Calculated properties

| Formula | Space group | Theory | Remark | ΔE$_{f}$ [eV/atom] | measured |
|---|---|---|---|---|---|
| tetragonal Cu$_{5}$AuAs$_{2}$ | I4/mmm | DFT-PBEsol | - | 0.57 | - |
| SrCa2O3 | P-3m1 | DFT-r2SCAN | - | -3.11 | - |
| rhombohedral CaZn$_{2}$WO$_{6}$ | R3 | DFT-PBEsol | - | -2.11 | - |
| trigonal BaSr$_{2}$NiSi$_{2}$O$_{8}$ | P-3m1 | DFT-HSE06 | - | -2.88 | - |
| rhombohedral sodium hydroselenide (NaHSe) | R-3m | MACE-MPA-0 (machine-learned potential) | - | -0.62 | NaHSe (II, R-3m): formation enthalpy = -27.8 kcal/mol |
| GeGaAsSe | P3m1 | TM | doubtful: it includes the strain energy of another functional's geometry | -0.29 | - |
| orthorhombic CsRb$_{3}$TeHI | Imm2 | PET-MAD-S 1.6+D3(BJ) (machine-learned potential) | - | -1.14 | - |
| monoclinic Fe$_{3}$Pt$_{6}$Mn$_{2}$Ni | C2/m | DFT-PBEsol | not the ground state | -0.21 | - |
| tetragonal Ta$_{3}$In | P4/mmm | DFT-r2SCAN | - | 0.00 | - |
| Na2HgBi | Cmcm | optB86b-vdW | doubtful: it includes the strain energy of another functional's geometry | -0.25 | - |
| CdSc3N | Pm-3m | DFT-r2SCAN | - | -1.14 | - |
| trigonal CaZn$_{2}$S$_{2}$Te | P3m1 | DFT-PBEsol | - | -0.95 | - |
| triclinic YCuMo$_{2}$O$_{8}$ | P-1 | DFT-HSE06 | - | -2.15 | - |
| tetragonal YRhInAl$_{4}$ | P4/mmm | DFT-r2SCAN | - | -0.66 | - |
| SrAl2Te4 | I422 | DFT (LDA) | - | -0.83 | - |
| MoAgNi2 | I4/mmm | LAK | - | 0.45 | - |
| tetragonal IrIn$_{2}$ | P4/mmm | SevenNet-l3i5 (machine-learned potential) | doubtful: it relaxed to a cell whose proportions differ from the given one's by over 8% | -0.05 | - |
| tetragonal CsKSe | P4$_{2}$/mmc | DFT-PBEsol | - | -1.06 | - |
| monoclinic Ag$_{2}$HgSnSTe$_{3}$ | Cm | DFT-HSE06 | - | -0.25 | - |
| NaAlPoTe | Ima2 | DFT-r2SCAN | - | -0.71 | - |
| LaIrIn3 | I4mm | SevenNet-0 (machine-learned potential) | - | -0.45 | - |
| trigonal Mg$_{6}$IrCu$_{2}$ | P-3m1 | DFT-PBEsol | - | -0.05 | - |
| trigonal Ba$_{3}$Au$_{2}$Zn$_{2}$As$_{4}$ | P-3m1 | BEEF-vdW | - | -0.80 | - |
| orthorhombic TaRuZnNi | Pmmm | DFT-HSE06 | doubtful: it includes the strain energy of another functional's geometry | -0.28 | - |